Computed values

Al7P5As2 [I-4m2]
functional: DFT (r2SCAN)
computed band gap E_g: 1.77 eV